* trigonal Pt₂SeS₃ (P-3m1, no. 164): HSE06+D3(BJ) (remark: doubtful: it includes the strain energy of another functional's geometry) E_mix (ref. PtSe₂ and PtS₂, both P-3m1) 5.225 meV per atom